Computed values

amorphous HfO2 with 6.7 OH per nm², carrying the product of O-H* + Ru(PhEt)(Et-chd) → O-Ru(PhEt)(Et-chd·H)*, reaction Ru(PhEt)(Et-chd·H)* + H2 → RuH(PhEt)(Et-chd·H)* + H* (with that H on an atom that held the fragment), 1.19 nm² cell, gas at 10 Pa by transition-state theory on rev-vdW-DF2//r2SCAN+rVV10 (remark: not checked against measurements; a lower path may exist; one patch of a glass that a learned potential made; the precursor's own reaction is doubtful; the product can fall back, so it assumes a further step that takes 1 s; with estimated vibrations) => log10 of net reaction events per site per second at 150 °C, disregarding competing reactions -23.9, log10 of net reaction events per site per second at 250 °C, disregarding competing reactions -21.4, log10 of net reaction events per site per second at 350 °C, disregarding competing reactions -19.6, log10 of net reaction events per site per second at 450 °C, disregarding competing reactions -18.4
Mo native oxide, modeled as a-MoO$_{3}$ with 4.1 OH/nm², reaction Ru(cymene)(chd) → Ru(cymene)* + chd (Ru(cymene)(chd) = (1,3-cyclohexadiene)(p-cymene)ruthenium), 1.46 nm² cell, gas at 10 Pa by transition-state theory on rev-vdW-DF2//r2SCAN+rVV10 (remark: this method missed its lab check on sticking probabilities; a lower path may exist; an upper limit; from a constrained structure, not a true saddle; its electronic state is in doubt; one patch of a glass that a learned potential made; with estimated vibrations) => log10 of net reaction events per site per second at 150 °C, disregarding competing reactions -7.5, log10 of net reaction events per site per second at 250 °C, disregarding competing reactions -4.8, log10 of net reaction events per site per second at 350 °C, disregarding competing reactions -4.3, log10 of net reaction events per site per second at 450 °C, disregarding competing reactions -4.0
amorphous WO$_{3}$ with an OH density of 4.1 nm⁻², as a model of native W oxide, reaction Ru(chd)(CO)3 → C9H7O3Ru* + H* (by C-H scission; Ru(chd)(CO)3 = tricarbonyl(1,3-cyclohexadiene)ruthenium), 1.46 nm² cell, gas at 10 Pa by transition-state theory on r2SCAN+rVV10 (remark: this method missed its lab check on sticking probabilities; a by-product's leaving isn't counted; a higher saddle may lie on the way; an unconfirmed saddle; an upper limit; one patch of a glass that a learned potential made; other bonds change too; the product can fall back, so it assumes a further step that takes 1 s; the product isn't quite the equation's; with estimated vibrations) => log10 of net reaction events per site per second at 150 °C, disregarding competing reactions -21.7, log10 of net reaction events per site per second at 250 °C, disregarding competing reactions -20.4, log10 of net reaction events per site per second at 350 °C, disregarding competing reactions -19.5, log10 of net reaction events per site per second at 450 °C, disregarding competing reactions -18.8
bare Co(0001) slab, reaction Ru(EtCp)2 → C14H17Ru* + H* (by C-H scission; Ru(EtCp)2 = bis(ethylcyclopentadienyl)ruthenium) at a full inhibitor layer of butylphosphonic acid (bound by BuPO3H2 → PC4H10O3* + ½ H2; 5.4 per nm²), less one molecule per cell,, 1.47 nm² cell, gas at 10 Pa by transition-state theory on optB88-vdW//r2SCAN+rVV10 (remark: not checked against measurements; assumes that the H is carried off; with estimated vibrations) => log10 of net reaction events per site per second at 150 °C, disregarding competing reactions -17.2, log10 of net reaction events per site per second at 250 °C, disregarding competing reactions -14.2, log10 of net reaction events per site per second at 350 °C, disregarding competing reactions -12.1
amorphous Si$_{3}$N$_{4}$ surface with 4.3 NH$_{2}$ nm⁻² and 4.3 NH nm⁻², reaction N-H* + HfCl4 → N-HfCl3* + HCl at a full inhibitor layer of phenol (bound by phenol → C6H5O* + H*; 1.7 per nm²), 1.16 nm² cell, gas at 10 Pa by transition-state theory on optB88-vdW//r2SCAN+rVV10 (remark: not checked against measurements; its edge-sharing tetrahedra may be unusually reactive; one patch of a glass that a learned potential made; the slab has a lower form; with estimated vibrations) => log10 of net reaction events per site per second at 150 °C, disregarding competing reactions 4.1, log10 of net reaction events per site per second at 250 °C, disregarding competing reactions 4.1, log10 of net reaction events per site per second at 350 °C, disregarding competing reactions 4.1
bare Pt(111) slab, reaction C5H4N* + H2O → pyridine + OH* at a full inhibitor layer of pyridine (bound by pyridine → C5H4N* + ½ H2; 4.2 per nm²), 1.67 nm² cell, gas at 10 Pa by transition-state theory on r2SCAN+rVV10 (remark: this method missed its lab check on layers' densities and losses; the loss may only thin the layer) => log10 of net reaction events per site per second at 150 °C, disregarding competing reactions -14.1, log10 of net reaction events per site per second at 250 °C, disregarding competing reactions -11.2, log10 of net reaction events per site per second at 350 °C, disregarding competing reactions -9.3, log10 of net reaction events per site per second at 450 °C, disregarding competing reactions -7.8
Si(110) slab with one H adsorbed on each Si atom of the top layer, reaction Si-H* + MoOCl4 → Si-(MoOCl4·H)*, 1.25 nm² cell, gas at 10 Pa by transition-state theory on optB88-vdW//r2SCAN+rVV10 (remark: r2SCAN+rVV10 missed its lab check on sticking probabilities; an electron probably moves on adsorption; the path was followed in a higher electronic state; the product can fall back, so it assumes a further step that takes 1 s; with estimated vibrations) => log10 of net reaction events per site per second at 150 °C, disregarding competing reactions -7.1, log10 of net reaction events per site per second at 250 °C, disregarding competing reactions -7.8, log10 of net reaction events per site per second at 350 °C, disregarding competing reactions -8.3, log10 of net reaction events per site per second at 450 °C, disregarding competing reactions -8.6
wurtzite CoO(0001) with 5.7 bridging OH per nm² (a model of cobalt's native oxide), carrying the product of O-H* + RuCpEt(CO)2 → O-RuEt(CO)2* + CpH, reaction RuEt(CO)2* + H2 → RuH(CO)2* + C2H6, 1.40 nm² cell, gas at 10 Pa by transition-state theory on rev-vdW-DF2//r2SCAN+rVV10 (remark: not checked against measurements; a higher saddle may lie on the way; this method nearly closes the oxide's gap) => log10 of net reaction events per site per second at 150 °C, disregarding competing reactions -8.4, log10 of net reaction events per site per second at 250 °C, disregarding competing reactions -6.3, log10 of net reaction events per site per second at 350 °C, disregarding competing reactions -4.9, log10 of net reaction events per site per second at 450 °C, disregarding competing reactions -3.9
dehydrated a-SiO$_{2}$ (1.4 free OH nm⁻², strained and exposed Si), reaction Ru(EtCp)2 → RuC14H17* + H* (Ru(EtCp)2 = bis(ethylcyclopentadienyl)ruthenium) at a full inhibitor layer of aniline (bound by aniline → C6H6N* + H*; 1.4 per nm²), 1.45 nm² cell, gas at 10 Pa by transition-state theory on optB88-vdW//r2SCAN+rVV10 (remark: not checked against measurements; one patch of a glass that a learned potential made; the product can fall back, so it assumes a further step that takes 1 s; the slab has a lower form; with estimated vibrations) => log10 of net reaction events per site per second at 150 °C, disregarding competing reactions -18.9, log10 of net reaction events per site per second at 250 °C, disregarding competing reactions -18.4, log10 of net reaction events per site per second at 350 °C, disregarding competing reactions -18.0
bare Ru(0001), reaction Ru(tmm)(CO)3 → C7H5O3Ru* + H* (by C-H scission; Ru(tmm)(CO)3 = tricarbonyl(trimethylenemethane)ruthenium) at a full inhibitor layer of butylsilane (bound by SiH3(nBu) → SiC4H10* + H2; 6.3 per nm²), less one molecule per cell,, 1.57 nm² cell, gas at 10 Pa by transition-state theory on r2SCAN+rVV10 (remark: not checked against measurements; from a constrained structure, not a true saddle; the final products' energy is unknown; the inhibitors move aside, over an unknown barrier; the reference layer relaxed to a lower form; with estimated vibrations) => log10 of net reaction events per site per second at 150 °C, disregarding competing reactions -50.8, log10 of net reaction events per site per second at 250 °C, disregarding competing reactions -41.3, log10 of net reaction events per site per second at 350 °C, disregarding competing reactions -34.9
bare W(110) slab, reaction [C4H9S]* + MoCl5 → Cl* + [C4H9S]MoCl4 at a full inhibitor layer of butanethiol (bound by BuSH → C4H9S* + ½ H2; 6.1 per nm²), 1.48 nm² cell, gas at 10 Pa by transition-state theory on r2SCAN+rVV10 (remark: not checked against measurements; each molecule is taken to wait as the bound ion; from a constrained structure, not a true saddle; other bonds change too; the adsorbed precursor is ionized, so this holds only at about one per cell; the separated products may be too high; the top may be a constrained point on the way into the layer; with estimated vibrations) => log10 of net reaction events per site per second at 250 °C, disregarding competing reactions -14.2, log10 of net reaction events per site per second at 400 °C, disregarding competing reactions -10.1, log10 of net reaction events per site per second at 550 °C, disregarding competing reactions -8.5
a-TiO$_{2}$ with an OH site density of 4.1 sites/nm², reaction O-[C3H9Si]* + TiCl4 → O-TiCl3* + [C3H9Si]Cl at a full inhibitor layer of (dimethylamino)trimethylsilane (bound by SiMe3(NMe2) + H* → SiC3H9* + C2H7N; 3.4 per nm²), less one molecule per cell,, 1.46 nm² cell, gas at 10 Pa by transition-state theory on HSE06-D3(BJ)//r2SCAN+rVV10 (remark: not checked against measurements; one patch of a glass that a learned potential made; with estimated vibrations) => log10 of net reaction events per site per second at 150 °C, disregarding competing reactions -2.7, log10 of net reaction events per site per second at 250 °C, disregarding competing reactions -1.5, log10 of net reaction events per site per second at 350 °C, disregarding competing reactions -1.4
bare TiN(100) slab, reaction [C6H5S]* + MoCl5 → Cl* + [C6H5S]MoCl4* at a full inhibitor layer of benzenethiol (bound by PhSH → C6H5S* + ½ H2; 2.8 per nm²), 1.78 nm² cell, gas at 10 Pa by transition-state theory on rev-vdW-DF2//r2SCAN+rVV10 (remark: not checked against measurements; from a constrained structure, not a true saddle; in the adsorbed product the ligand only bridges to the surface; no saddle was found; the product can fall back, so it assumes a further step that takes 1 s; with estimated vibrations) => log10 of net reaction events per site per second at 250 °C, disregarding competing reactions -1.5, log10 of net reaction events per site per second at 400 °C, disregarding competing reactions -1.1, log10 of net reaction events per site per second at 550 °C, disregarding competing reactions -1.6
bare Cu(110) slab, reaction MoO2Cl2 → MoO2Cl* + Cl* at a full inhibitor layer of butanethiol (bound by BuSH → C4H9S* + ½ H2; 5.6 per nm²), 1.08 nm² cell, gas at 10 Pa by transition-state theory on optB88-vdW//r2SCAN+rVV10 (remark: not checked against measurements; from a constrained structure, not a true saddle; the inhibitors move aside, over an unknown barrier; the product can fall back, so it assumes a further step that takes 1 s; the top may be a constrained point on the way into the layer; with estimated vibrations) => log10 of net reaction events per site per second at 250 °C, disregarding competing reactions -18.1, log10 of net reaction events per site per second at 400 °C, disregarding competing reactions -14.4, log10 of net reaction events per site per second at 550 °C, disregarding competing reactions -13.9
a-Ta$_{2}$O$_{5}$ with an OH site density of 4.7 sites/nm², reaction O-[C5H13O2Si]* + MoCl5 → O-MoCl4* + [C5H13O2Si]Cl at a full inhibitor layer of trimethoxy(propyl)silane (bound by Si(nPr)(OMe)3 + H* → SiC5H13O2* + CH4O; 1.6 per nm²), 1.27 nm² cell, gas at 10 Pa by transition-state theory on rev-vdW-DF2//r2SCAN+rVV10 (remark: not checked against measurements; an unconfirmed saddle; one patch of a glass that a learned potential made; the slab has a lower form; with estimated vibrations) => log10 of net reaction events per site per second at 250 °C, disregarding competing reactions -7.7, log10 of net reaction events per site per second at 400 °C, disregarding competing reactions -6.1, log10 of net reaction events per site per second at 550 °C, disregarding competing reactions -5.1
hydroxylated monoclinic ZrO2(-111), with 4.5 bridging OH per nm², carrying the product of Ru(chd)(CO)3 → Ru(chd)(CO)2* + CO, reaction Ru(chd)(CO)2* + H2 → RuH(CO)2(chd·H)*, 1.33 nm² cell, gas at 10 Pa by transition-state theory on optB88-vdW//r2SCAN+rVV10 (remark: not checked against measurements; other bonds change too; the adsorbed and transition states count from slightly different forms of the surface; the path runs on past a lower product; the product can fall back, so it assumes a further step that takes 1 s; the reference surface relaxed to a lower form; the saddle may be that of another motion; with estimated vibrations) => log10 of net reaction events per site per second at 150 °C, disregarding competing reactions -17.8, log10 of net reaction events per site per second at 250 °C, disregarding competing reactions -16.3, log10 of net reaction events per site per second at 350 °C, disregarding competing reactions -15.2, log10 of net reaction events per site per second at 450 °C, disregarding competing reactions -14.5
Si0.5Ge0.5(100), with OH on each dimer's Si and H on its Ge, on alternate sides of the row, reaction MoF6 → MoF6* (in which the surface's Si-Ge bond parts), 1.22 nm² cell, gas at 10 Pa by transition-state theory on HSE06-D3(BJ)//r2SCAN+rVV10 (remark: r2SCAN+rVV10 missed its lab check on sticking probabilities; a spin crossing wasn't calculated; an electron probably moves on adsorption; its electronic state is in doubt; one random arrangement of the alloy; other bonds change too; the path was followed in a higher electronic state; with estimated vibrations) => log10 of net reaction events per site per second at 150 °C, disregarding competing reactions 4.2, log10 of net reaction events per site per second at 250 °C, disregarding competing reactions 4.2, log10 of net reaction events per site per second at 350 °C, disregarding competing reactions 4.1, log10 of net reaction events per site per second at 450 °C, disregarding competing reactions 4.1
(0001) facet of hexagonal La$_{2}$O$_{3}$ bearing 10.0 hydroxyl (OH) groups per square nanometer, reaction [C4H9S]* + Ru(tmm)(CO)3 → [C4H9S]Ru(tmm)(CO)2* + CO (Ru(tmm)(CO)3 = tricarbonyl(trimethylenemethane)ruthenium) at a full inhibitor layer of butanethiol (bound by BuSH + OH* → C4H9S* + H2O; 5.8 per nm²), 1.20 nm² cell, gas at 10 Pa by transition-state theory on ωB97M-V//r2SCAN+rVV10 (remark: not checked against measurements; from a constrained structure, not a true saddle; the final products' energy is unknown; the slab has a lower form; the surface has many forms, and lower ones may exist; with estimated vibrations) => log10 of net reaction events per site per second at 150 °C, disregarding competing reactions -70.4, log10 of net reaction events per site per second at 250 °C, disregarding competing reactions -57.2, log10 of net reaction events per site per second at 350 °C, disregarding competing reactions -48.2
amorphous-like RuO$_{2}$ layer on Ru(0001) with 3.8 surface OH per nm² (modelling Ru's native oxide), reaction O-H* + Ru(acac)3 → O-Ru(acac)2* + Hacac (Ru(acac)3 = tris(acetylacetonato)ruthenium), 1.57 nm² cell, gas at 10 Pa by transition-state theory on r2SCAN+rVV10 (remark: this method missed its lab check on sticking probabilities; one patch of a glass that a learned potential made) => log10 of net reaction events per site per second at 150 °C, disregarding competing reactions -2.2, log10 of net reaction events per site per second at 250 °C, disregarding competing reactions 0.2, log10 of net reaction events per site per second at 350 °C, disregarding competing reactions -0.4, log10 of net reaction events per site per second at 450 °C, disregarding competing reactions -0.9
bare Mo(110) slab, reaction C4H11OSi* → CH3* + C3H8OSi* at a full inhibitor layer of methoxytrimethylsilane (bound by SiMe3(OMe) → SiC4H11O* + ½ H2; 2.6 per nm²), 1.54 nm² cell by transition-state theory on rev-vdW-DF2//r2SCAN+rVV10 (remark: r2SCAN+rVV10 missed its lab check on layers' densities and losses; a higher saddle may lie on the way; faster ways of decomposing weren't searched; other bonds change too; the product can fall back, so it assumes a further step that takes 1 s; the products may lie far above their lowest places; with estimated vibrations) => log10 of net reaction events per site per second at 150 °C, disregarding competing reactions -0.2, log10 of net reaction events per site per second at 250 °C, disregarding competing reactions -0.2, log10 of net reaction events per site per second at 350 °C, disregarding competing reactions -0.3, log10 of net reaction events per site per second at 450 °C, disregarding competing reactions -0.3
a-Al$_{2}$O$_{3}$ with an OH site density of 7.2 sites/nm², reaction C4H11O3Si* + H2 → Si(nBu)(OH)3 + H* at a full inhibitor layer of butyltrihydroxysilane (bound by Si(nBu)(OH)3 + OH* → SiC4H11O3* + H2O; 3.6 per nm²), 1.11 nm² cell, gas at 10 Pa by transition-state theory on r2SCAN+rVV10 (remark: this method missed its lab check on layers' densities and losses; one patch of a glass that a learned potential made; the slab has a lower form) => log10 of net reaction events per site per second at 150 °C, disregarding competing reactions -25.3, log10 of net reaction events per site per second at 250 °C, disregarding competing reactions -19.7, log10 of net reaction events per site per second at 350 °C, disregarding competing reactions -16.2, log10 of net reaction events per site per second at 450 °C, disregarding competing reactions -13.8
bare CoSi$_{2}$(111) with the surface stacking sequence Si/Co/Si, reaction MoCl5 → MoCl4* + Cl* at a full inhibitor layer of aniline (bound by aniline → C6H6N* + H*; 3.6 per nm²), less one molecule per cell,, 1.10 nm² cell, gas at 10 Pa by transition-state theory on optB88-vdW//r2SCAN+rVV10 (remark: not checked against measurements; from a constrained structure, not a true saddle; with estimated vibrations) => log10 of net reaction events per site per second at 250 °C, disregarding competing reactions 4.1, log10 of net reaction events per site per second at 400 °C, disregarding competing reactions 4.1, log10 of net reaction events per site per second at 550 °C, disregarding competing reactions 1.8